Within PBEsol, Pt3SSe3Te2 (Cm, #8) (+1% (001) biaxial strain) is found to have an electronic density of states near the Fermi level (within about 0.2 eV) of 0.323 states/eV per atom, a ΔE vs. the undeformed cell of 2.341 meV/atom and an average in-plane normal stress (+ tensile, − compressive) of 1.784 GPa.